DFT results

- aqueous-phase oxidation of SiH2(GeH3)-GeH3 (a model cluster for SiGe) with H2O2 at the Si-Ge bond, microsolvated by 3 additional H2O, c(etchant) = 1 mol/L, oxidation in multiple steps: ωB97M-V/SMD//B3LYP-D4 (remark: this method missed its lab check) ΔEel(separated reactants → reactant complex) -23.7 kJ mol⁻¹, electronic energy ΔE of transition state 1 (2 hydrogen transfers and Si–O bond formation) referenced to the free reactants 56.3 kJ mol⁻¹, electronic energy of the adduct intermediate relative to the separated reactants 56.0 kJ mol⁻¹, electronic energy of the second transition state relative to the separated reactants (Ge-O forms, Si-Ge breaks, O-O breaks and H transfer) 79.5 kJ/mol, E_elec(PC) rel. to isolated reactants -454.3 kJ mol⁻¹
- Si–Si scission in Si(SiH3)2(OH)-SiH3 (Si cluster model) by HO2⁻ in water without O–O scission, 3 added explicit waters, c(etchant) = 1 mol/L, along the associative path: ωB97M-V/SMD//B3LYP-D4 (remark: this method missed its lab check) ΔEel(separated reactants → reactant complex) -71.4 kJ mol⁻¹, electronic energy of the first saddle point (Si–O bond formation) measured from the separated reactants -46.3 kJ mol⁻¹, electronic energy of INT1 (adduct) relative to the isolated reactants -63.1 kJ mol⁻¹, electronic energy change from the separated reactants to the second transition state, in which the Si–Si bond is cleaved -28.3 kJ mol⁻¹, electronic energy of the post-cleavage intermediate Int2 (new ligand on the central atom) relative to the separated-reactant asymptote -38.9 kJ mol⁻¹, E_elec(TS3, H transfer) − ΣE_elec(isolated reactants) -33.0 kJ mol⁻¹
- Ge–O scission in GeH3-OH(aq) by F⁻(aq), 3 added explicit waters, c(etchant) = 1 mol/L, along the associative path: ωB97M-V/SMD//B3LYP-D4 (remark: this method missed its lab check) ΔEel(separated reactants → reactant complex) -32.5 kJ mol⁻¹, electronic energy of the adduct intermediate relative to the separated reactants -20.5 kJ mol⁻¹, E_elec(PC) rel. to isolated reactants -20.4 kJ mol⁻¹
- aqueous cleavage of the Si-N bond of SiCl(OH)2-NHSiH3 (a cluster model of nitride with leftover Cl) by OH⁻, 3 added explicit waters, c(etchant) = 1 mol/L, along the associative path: ωB97M-V/SMD//B3LYP-D4 (remark: this method missed its lab check) ΔEel(separated reactants → reactant complex) -98.7 kJ mol⁻¹, electronic energy ΔE of transition state 1 (hydrogen transfer and Si–O bond formation) referenced to the free reactants -37.8 kJ mol⁻¹, electronic energy of the adduct intermediate relative to the separated reactants -107.8 kJ mol⁻¹, electronic energy of transition state 2, where the silicon–nitrogen bond breaks and 2 hydrogen transfers occur, relative to infinitely separated reactants -29.8 kJ mol⁻¹, E_elec(PC) rel. to isolated reactants -123.8 kJ mol⁻¹
- HF-induced Si–N scission of Si(OSiH3)(NH2)2-NHSiH3 (SiON cluster model) in water, 3 added explicit waters, c(etchant) = 1 mol/L, along the associative path: ωB97M-V/SMD//B3LYP-D4 (remark: this method missed its lab check) ΔEel(separated reactants → reactant complex) -55.8 kJ mol⁻¹, electronic energy of the first saddle point (Si–F bond formation) measured from the separated reactants -44.5 kJ mol⁻¹, electronic energy of INT1 (adduct) relative to the isolated reactants -122.0 kJ mol⁻¹, electronic energy of the second transition state relative to the separated reactants (Si-O forms and 2 H transfers) -43.0 kJ/mol, E_elec rel. to isolated reactants (2nd intermediate, adduct) -152.1 kJ mol⁻¹, E_elec(TS3, H transfer) − ΣE_elec(isolated reactants) -109.6 kJ mol⁻¹
- rupture of the silicon–oxygen bond of the low-k organosilicate model compound Si(CH3)3-OSiH3 by H3PO4 in an aqueous medium, microsolvated by 3 additional H2O, c(etchant) = 1 mol/L, direct path without an adduct: ωB97M-V/SMD//B3LYP-D4 (remark: this method missed its lab check) ΔEel(separated reactants → reactant complex) -31.6 kJ mol⁻¹, electronic energy of the transition state relative to the separated reactants (Si-O forms, Si-O breaks and 3 H transfers) 49.1 kJ/mol, E_elec(PC) rel. to isolated reactants -45.5 kJ mol⁻¹
- the aqueous cleavage of the Si-N bond of SiF3-NHSiH3 (a cluster model of silicon nitride) by H2SO4, 3 further explicit waters, etchant at 1 mol/L, its parts already together, associative path: ωB97M-V/SMD//B3LYP-D4 (remark: this method missed its lab check) ΔEel(separated reactants → reactant complex) -28.9 kJ mol⁻¹, electronic energy of the first saddle point (Si–O bond formation) measured from the separated reactants -26.2 kJ mol⁻¹, electronic energy of INT1 (adduct) relative to the isolated reactants -35.6 kJ mol⁻¹, second-step (H transfer) transition-state electronic energy relative to the reactants at infinite separation -24.9 kJ mol⁻¹, E_elec rel. to isolated reactants (2nd intermediate, adduct) -70.2 kJ mol⁻¹, E_elec(PC) rel. to isolated reactants -103.4 kJ mol⁻¹
- Si–C bond-breaking reaction between H2O and the organosilicate low-k model compound Si(OSiH3)(OH)2-CH3 in the aqueous phase, associative pathway in pure water, 3 extra explicit H2O: ωB97M-V/SMD//B3LYP-D4 (remark: this method missed its lab check) ΔEel(separated reactants → reactant complex) -38.8 kJ mol⁻¹, electronic energy ΔE of transition state 1 (2 hydrogen transfers and Si–O bond formation) referenced to the free reactants 47.3 kJ mol⁻¹, electronic energy of INT1 (adduct) relative to the isolated reactants 41.3 kJ mol⁻¹, relative electronic energy of TS2 (2 H transfers, separated reactants as zero) 55.4 kJ mol⁻¹, E_elec rel. to isolated reactants (2nd intermediate, adduct) 12.1 kJ mol⁻¹, electronic energy of the third transition state relative to the separated reactants (Si-C breaks and 2 H transfers) 148.8 kJ/mol